Simulation summary

| crystal | space group | system | functional | result | lab value |
|---|---|---|---|---|---|
| La3Co4Ge4 | I4/mmm | - | DFT (r2SCAN) | calculated density 7.36 g/cm^3; formation energy with respect to competing phases 37 meV/atom; cohesive energy Ec 4.75 eV atom⁻¹; density of states at the Fermi energy 0.51 per eV per atom | - |
| Mn2SbTe | I-42d | - | DFT (r2SCAN) | calculated density 4.82 g/cm^3; cohesive energy Ec 3.02 eV atom⁻¹; density of states at the Fermi energy 0.25 per eV per atom | - |
| Y2Rh3Sn5 | Cmc2_1 | - | DFT (r2SCAN) | calculated density 8.54 g/cm^3; formation energy with respect to competing phases -21 meV/atom; cohesive energy Ec 4.84 eV atom⁻¹; density of states at the Fermi energy 0.40 per eV per atom | - |
| KAsSeS | Cm | - | rev-vdW-DF2 | calculated density 3.33 g/cm^3; formation energy with respect to competing phases 16 meV/atom | - |
| Na2Li2Ag2S3 | Cmcm | - | DFT-PBE | calculated density 3.29 g/cm^3; formation energy with respect to competing phases 7 meV/atom; cohesive energy Ec 3.04 eV atom⁻¹ | - |
| Zr2TeBr6 | C2/m | - | r²SCAN+rVV10 | calculated density 4.52 g/cm^3; formation energy with respect to competing phases 24 meV/atom; cohesive energy Ec 4.07 eV atom⁻¹ | - |
| Si(NH3)H4 | R3m | - | r²SCAN+rVV10 | calculated density 0.90 g/cm^3; formation energy with respect to competing phases 118 meV/atom; cohesive energy Ec 3.03 eV atom⁻¹ | - |
| YFe2B2 | I4/mmm | - | DFT (r2SCAN) | calculated density 6.19 g/cm^3; formation energy with respect to competing phases 39 meV/atom; cohesive energy Ec 5.51 eV atom⁻¹; density of states at the Fermi energy 0.33 per eV per atom | - |
| Ag2PdCl6 | P-31m | - | DFT (r2SCAN) | calculated density 4.49 g/cm^3; cohesive energy Ec 2.57 eV atom⁻¹ | - |
| Ra2AuAs | Fm-3m | - | DFT (r2SCAN) | calculated density 8.74 g/cm^3; formation energy with respect to competing phases 14 meV/atom; cohesive energy Ec 3.32 eV atom⁻¹ | - |
| cubic perovskite caesium calcium chloride | Pm-3m | - | DFT (r2SCAN) | calculated density 2.93 g/cm^3; formation energy with respect to competing phases -17 meV/atom; cohesive energy Ec 3.95 eV atom⁻¹ | density = 2.9 g/cm³ |
| Ag2MgO4 | P2/m | - | r²SCAN+rVV10 | calculated density 5.12 g/cm^3; cohesive energy Ec 3.57 eV atom⁻¹ | - |
| SrAg2SiS4 | I-42m | - | DFT (r2SCAN) | calculated density 4.35 g/cm^3; formation energy with respect to competing phases -13 meV/atom; cohesive energy Ec 4.02 eV atom⁻¹ | density = 4.379 g/cm³ (tetragonal, X-ray density) |
| LiCa2Zn | Fm-3m | - | DFT (LDA) | calculated density 2.61 g/cm^3; density of states at the Fermi energy 0.92 per eV per atom | - |
| InTiCl3 | C2/m | - | r²SCAN+U+rVV10 | calculated density 3.47 g/cm^3 | - |
| NbHSe2 | R3m | spin-unpolarized | r²SCAN+rVV10 | calculated density 6.16 g/cm^3; cohesive energy Ec 4.51 eV atom⁻¹ | - |